Calculations on the Ag3 Ca3 Zn8 (1 2 3) surface [Immm, no. 71] with DFT (r2SCAN) yield a non-dissociative NH3 adsorption energy with the r2SCAN functional of -0.91 eV.